DFT results

* anatase TiO2(001) hydroxylated to 4.7 terminal OH groups/nm², surface Ti atom (bonded to 5 O, and to N of the adsorbate; 1.6 Å below the adsorbate-free surface's top heavy atom) beside intact adsorbed BuNH2, areal coverage of 0.78 per square nanometer: HSE06 ΔSCF on r²SCAN+rVV10 geometries (remark: the real surface's full reconstruction is left out; its calibration, in a metal, may not carry over; at best metastable, as a reacted form is lower; less sure for a transition metal in a compound) core-level Ti 2p3/2 binding energy (from the vacuum level of the adsorbate-free surface, calibrated to one measured line) 463.62 eV
* clean TiN(100) slab, surface Ti atom (bonded to 5 N and H, and to Si of the adsorbate; 0.1 Å below the adsorbate-free surface's top heavy atom) beside the adsorbed product of the step Si2H6 → SiH3* + SiH3*, areal coverage of 0.86 per square nanometer: RPBE ΔSCF on r²SCAN+rVV10 geometries (remark: its lab check passed, but had no case like this; its calibration, in a metal, may not carry over; the product may have lower forms) core-level Ti 2p3/2 binding energy (from the Fermi level, calibrated to one measured line) 454.83 eV
* clean Ti(0001), surface Ti atom (bonded to H and 10 Ti, and to O and C of the adsorbate; 0.1 Å above the adsorbate-free surface's top heavy atom) beside reacted acetylacetone (enol) (split into C5H7O (on Ti), O (on Ti) and H (on Ti)), areal coverage of 0.84 per square nanometer: PBEsol ΔSCF on r²SCAN+rVV10 geometries (remark: its lab check passed, but had no case like this; other products may be lower) core-level Ti 2p3/2 binding energy (from the Fermi level, calibrated to one measured line) 453.93 eV, core-level Ti 2p3/2 binding-energy shift (relative to the substrate's own line) 0.19 eV
* bare Cu(111), Ti atom (bonded to 4 N, and to Cu of the surface) of intact adsorbed Ti(NMe2)4, coverage 0.67 per nm²: RPBE ΔSCF on r²SCAN+rVV10 geometries (remark: its lab check passed, but had no case like this; its calibration, in a metal, may not carry over; less sure for a transition metal in a compound) core-level Ti 2p3/2 binding energy (from the Fermi level, calibrated to one measured line) 455.42 eV
* amorphous SiO2 surface with OH at an areal density of 4.1 nm⁻², Ti atom (in Br2Ti; bonded to 2 Br, and to 2 O of the surface) of the adsorbed product of the step O-H* + O-TiBr3* → (O)2TiBr2* + HBr (earlier: TiBr4 binds at O-H and loses Br as HBr), areal coverage of 0.69 per square nanometer: HSE06 ΔSCF on r²SCAN+rVV10 geometries (remark: its lab check passed, but had no case like this; one small patch, and a learned potential made the glass; the surface is metastable, as it has a lower form; its calibration, in a metal, may not carry over; the product may have lower forms; less sure for a transition metal in a compound) core-level Ti 2p3/2 binding energy (from the vacuum level of the adsorbate-free surface, calibrated to one measured line) 463.83 eV
* bare (001) surface of C54-TiSi2, surface Ti atom (bonded to 8 Si, and to S of the adsorbate; 0.1 Å below the adsorbate-free surface's top heavy atom) beside reacted SF4 (split into S (on Si and Ti), 3 × F (on Ti) and F (on Si and Ti)), areal coverage of 0.64 per square nanometer: RPBE ΔSCF on r²SCAN+rVV10 geometries (remark: its lab check passed, but had no case like this; the thin slab distorts; the surface is metastable, as it has a lower form; its calibration, in a metal, may not carry over; other products may be lower) core-level Ti 2p3/2 binding energy (from the Fermi level, calibrated to one measured line) 453.80 eV
* monoclinic ZrO2(010) slab contacted on both sides by TiN(001), with a surplus of 5.5 O atoms nm⁻², Ti atom (bonded to 5 N at 1.98 to 2.47 Å, 1 O at 2.02 Å and 1 F at 2.05 Å; bonded to the added F; 0.3 Å outside the electrode's outer plane) at interstitial F (2.1 Å into the monoclinic ZrO2(010) from the electrode's outer plane) in a stack: PBEsol ΔSCF on r²SCAN geometries (remark: atoms' shifts narrowly missed their lab check; one small model of the interface; includes a wider rearrangement of the stack) core-level Ti 2p3/2 binding energy (from the Fermi level, calibrated to one measured line) 456.57 eV, core-level Ti 2p binding-energy shift (relative to the mean line inside the electrode without the defect) 1.08 eV, initial-state part of the Ti 2p shift (relative to the mean line inside the electrode without the defect) 1.08 eV, final-state (screening) part of the Ti 2p shift (relative to the mean line inside the electrode without the defect) 0.00 eV
* (-111)-oriented monoclinic HfO2 with a hydroxylated surface holding 2.3 terminal OH, 2.3 bridged OH and 2.3 H2O per square nanometre, Ti atom (in C9H21O3Ti; bonded to 3 O, and to 3 O of the surface) of the adsorbed product of the step O-H* + Ti(OiPr)4 → O-Ti(OiPr)3* + iPrOH, areal coverage of 0.76 per square nanometer: HSE06 ΔSCF on r²SCAN+rVV10 geometries (remark: its lab check passed, but had no case like this; its calibration, in a metal, may not carry over; the product may have lower forms; less sure for a transition metal in a compound) core-level Ti 2p3/2 binding energy (from the vacuum level of the adsorbate-free surface, calibrated to one measured line) 462.57 eV
* clean Mo(110), Ti atom (in I3Ti; bonded to 3 I, and to 4 Mo of the surface) of reacted TiI4 (split into I3Ti (on Mo) and I (on Mo)), areal coverage of 0.89 per square nanometer: RPBE ΔSCF on r²SCAN+rVV10 geometries (remark: its lab check passed, but had no case like this; its calibration, in a metal, may not carry over; other products may be lower; less sure for a transition metal in a compound) core-level Ti 2p3/2 binding energy (from the Fermi level, calibrated to one measured line) 453.73 eV
* β-Si3N4 (0001) with surface densities of 6.0 nm⁻² for NH2 and 6.0 nm⁻² for NH, Ti atom (in a molecule with no bond to the surface; bonded to 4 N) of intact adsorbed Ti(NMe2)4, areal coverage of 0.67 per square nanometer: r²SCAN ΔSCF on r²SCAN+rVV10 geometries (remark: its lab check passed, but had no case like this; its calibration, in a metal, may not carry over; less sure for a transition metal in a compound) core-level Ti 2p3/2 binding energy (from the vacuum level of the adsorbate-free surface, calibrated to one measured line) 459.99 eV
* chlorinated α-Al2O3(0001) slab with a terminal Cl density of 5.1 nm⁻² and a bridging OH density of 5.1 nm⁻², Ti atom (in C9H21O3Ti; bonded to 3 O, and to 3 O of the surface) of the adsorbed product of the step O-H* + Ti(OiPr)4 → O-Ti(OiPr)3* + iPrOH, areal coverage of 0.73 per square nanometer: PBEsol ΔSCF on r²SCAN+rVV10 geometries (remark: its lab check passed, but had no case like this; its calibration, in a metal, may not carry over; the product may have lower forms; less sure, as electrons probably drifted into a level that the hole pulls down; less sure for a transition metal in a compound) core-level Ti 2p3/2 binding energy (from the vacuum level of the adsorbate-free surface, calibrated to one measured line) 464.24 eV
* clean m-ZrO2(-111), Ti atom (bonded to 4 N, and to 2 O of the surface) of intact adsorbed Ti(NMe2)4, areal coverage of 0.75 per square nanometer: HSE06 ΔSCF on r²SCAN+rVV10 geometries (remark: its lab check passed, but had no case like this; its calibration, in a metal, may not carry over; less sure for a transition metal in a compound) core-level Ti 2p3/2 binding energy (from the vacuum level of the adsorbate-free surface, calibrated to one measured line) 461.43 eV
* amorphous Ta2O5 between TiN(001) electrodes with 5.2 more O per nm², Ti atom (bonded to 6 N at 1.77 to 2.42 Å; bonded to the added N; 0.3 Å outside the electrode's outer plane) at N on O's site (2.0 Å into the amorphous Ta2O5 from the electrode's outer plane) in a stack: PBEsol ΔSCF on r²SCAN geometries (remark: atoms' shifts narrowly missed their lab check; one small model of the interface) core-level Ti 2p3/2 binding energy (from the Fermi level, calibrated to one measured line) 455.82 eV, core-level Ti 2p binding-energy shift (relative to the mean line inside the electrode without the defect) 0.32 eV, initial-state part of the Ti 2p shift (relative to the mean line inside the electrode without the defect) -0.25 eV, final-state (screening) part of the Ti 2p shift (relative to the mean line inside the electrode without the defect) 0.57 eV